Simulation summary

* MgZn₅O₆ (P3̄m1), P = 3 GPa: HSEsol calculated E_g^dir 3.204 eV
* SnGe₇Si₄ (P1): HSE06 hole conductivity effective mass (directional harmonic mean) 0.129 m_e, energy of mixing ΔE_mix (reference states: Ge₂Si and Sn₂Si, both in space group Imma) 11.94 meV per atom
* CuAlTe₂ (I4̄2d), -2.4% equibiaxial strain in (001), other strain components zero: HSE06 calculated E_g^dir 2.408 eV, E(ε) − E(0) 12.25 meV per atom, half-trace of the in-plane stress tensor (compression negative) -3.121 GPa [experiment: unstrained CuAlTe2 (chalcopyrite, I-42d): band gap = 2.06 eV (300 K)]
* VW₇ (P4/mmm): HSE06 density of states N(E) averaged over approximately E_F ± 0.2 eV 0.304 states/eV per atom
* In₂PBi (I4̄2d): MACE-MPA-0 (machine-learned potential) (remark: without LO-TO splitting) ω_max(Γ) 277 cm⁻¹
* WNbC (P3̄m1): PBEsol volume 13.0 Å3/atom
* Ga₄GeO₄ (I4̄): r2SCAN E_form -1.34 eV/atom
* CuIn₃P₂S₂ (P4̄m2): PBEsol C44 36.81 GPa, Poisson's ratio (Voigt–Reuss–Hill average) 0.324, longitudinal sound speed in the polycrystalline material 4.718 km/s, S-wave velocity of the polycrystalline material 2.409 km/s, Debye temperature from elastic constants 282.3 K
* Ti₃NbCN₃ (R3m): HSE06 (remark: doubtful: it includes the strain energy of another functional's geometry) E_form -1.51 eV/atom
* LaIr₃Ni₂ (P6/mmm): PET-OMat-S (machine-learned potential) (remark: without LO-TO splitting) ω_max(Γ) 274 cm⁻¹
* RbAlTe2 (C2/c), on the lattice of CsAlTe2: HSE06 calculated E_gap 2.57 eV
* Ta₂NbB₆ (P6/mmm): HSE06 (remark: doubtful: it includes the strain energy of another functional's geometry) E_form -0.76 eV/atom
* AgCuBi (C2/m): PBEsol density of states N(E) averaged over approximately E_F ± 0.2 eV 0.407 states/eV per atom, shear modulus (VRH average) 17.51 GPa, aggregate Young's modulus Y (VRH) 48.06 GPa, Poisson's ratio (Voigt–Reuss–Hill average) 0.373, longitudinal sound speed in the polycrystalline material 2.878 km/s, S-wave velocity of the polycrystalline material 1.296 km/s
* Ir₂ZnAl (P4/mmm): PBEsol lowest q = 0 optical phonon frequency ν_opt (minus sign if imaginary) 111.2 cm⁻¹, ab-plane electron-phonon resistivity at room temperature 2.825 μΩ-cm, phonon-limited resistivity along the c axis at room temperature 3.296 μΩ-cm, electron-phonon coupling parameter 0.121, electron mean free path at room temperature 38.35 nm
* BaVF₆ (R3̄m): r2SCAN+rVV10 magnetic moment per atom 0.12 μB/atom
* Mg₂La₃Ga (Cmmm): HSE06 density of states N(E) averaged over approximately E_F ± 0.2 eV 0.798 states/eV per atom